Computed values

ωB97M-V//r²SCAN+rVV10 with a CCSD(T) cluster correction gives the etch step (*O)2SiF2 + HF(g) + NH3(g) → (*O)SiF3 + *OH + NH3(g) (HF breaking the Si-O back bond, with NH3 as the proton's relay) on α-quartz SiO2(0001) with 9.7 geminal silanols per nm² (1.44 nm² cell) (remark: r2SCAN+rVV10 missed its lab check on barriers; a barrierless path may exist; a higher saddle may lie on the way; the saddle covers only a later part of the step; the saddle covers only part of the step) a reverse barrier height referenced to the adsorbed products of 0.31 eV.